First-principles data

Sn6SiO8 (space group F-43m, No. 216) by LDA (remark: doubtful: it includes the strain energy of another functional's geometry) => formation enthalpy -1.88 eV/atom
Sn2Au5Ag (space group I4/mmm, No. 139) by LDA (remark: doubtful: it includes the strain energy of another functional's geometry) => formation enthalpy -0.03 eV/atom
SnMg4Te5 (space group I4/mmm, No. 139) by MACE-MPA-0 (machine-learned potential) => formation enthalpy -0.71 eV/atom
KIF6 (space group R-3, No. 148) by PBEsol => formation enthalpy -2.01 eV/atom
Ti3Mo (space group Amm2) by OFR2 => formation enthalpy -0.01 eV/atom
InZnAuSc (space group F-43m, No. 216) by r2SCAN => formation enthalpy -0.51 eV/atom
BaLaHf2O5 (space group P4/mmm) by PBEsol => formation enthalpy -3.10 eV/atom
Cu8Ru (space group I4/mmm, No. 139) by LDA (remark: doubtful: it includes the strain energy of another functional's geometry) => formation enthalpy 0.15 eV/atom
Ta5MoCN5 (space group P3m1) by HSE06 => formation enthalpy -0.96 eV/atom
La2SiO5 (space group I4_1/amd, No. 141) by mBEEF => formation enthalpy -3.42 eV/atom
NiNb2Si2 (space group Immm, No. 71) by MACE-MPA-0 (machine-learned potential) => formation enthalpy -0.71 eV/atom
Zn2Mg2S3Te (space group R3m, No. 160) by SevenNet-l3i5 (machine-learned potential) => formation enthalpy -0.91 eV/atom